HSE06 at r²SCAN's lattice run on monoclinic ordered Hf₀.₅Zr₀.₅O₂ in Pc, lanthanum substituting for hafnium paired with the hydrogen interstitial, polar orthorhombic polymorph, Hf/Zr ordered in alternate (001) layers, net charge 0, local symmetry C1 finished: H–O bond length at the defect = 0.969 Å, H···O distance from the defect H atom to the nearest acceptor it points toward = 1.928 Å
RPBE at r²SCAN's lattice run on alpha-Al2O3 in R-3c, Cl on O's site next to interstitial H, charge +2, C1 symmetry finished: H–O bond length at the defect = 0.995 Å, H···O distance from the defect H atom to the nearest acceptor it points toward = 1.699 Å
RPBE at r²SCAN's lattice run on β-Ga2O3 in C2/m, Li on Ga's site next to interstitial H, charge +1, at a 4-fold site of Ga, Cs symmetry (remark: further local modes may be missing) finished: H–O bond length at the defect = 0.975 Å, H···O distance from the defect H atom to the nearest acceptor it points toward = 2.176 Å
HSE06 at r²SCAN's lattice run on alpha-quartz SiO2 in P3221, Hf on Si's site next to interstitial H, charge +1, C1 symmetry (remark: further local modes may be missing) finished: H–O bond length at the defect = 0.990 Å, H···O distance from the defect H atom to the nearest acceptor it points toward = 1.895 Å
RPBE at r²SCAN's lattice run on monoclinic HfO2 in P21/c, Mg on Hf's site next to interstitial H, charge -1, C1 symmetry finished: H–O bond length at the defect = 1.008 Å, H···O distance from the defect H atom to the nearest acceptor it points toward = 1.646 Å
RPBE at r²SCAN's lattice run on zircon-type hafnium(IV) silicate, vacant hafnium site paired with the hydrogen interstitial, charge state -1, C1 symmetry (remark: further local modes may be missing) finished: H–O bond length at the defect = 0.984 Å, H···O distance from the defect H atom to the nearest acceptor it points toward = 2.061 Å, d(O–O) at the defect = 1.500 Å
RPBE at r²SCAN's lattice run on baddeleyite (zirconium(IV) oxide), fluorine interstitial paired with the hydrogen interstitial, charge state 0, C1 symmetry (remark: the structure may be metastable in r2SCAN) finished: H–O bond length at the defect = 0.976 Å, H···O distance from the defect H atom to the nearest acceptor it points toward = 1.886 Å, minimum F-Zr bond distance at the defect site = 2.149 Å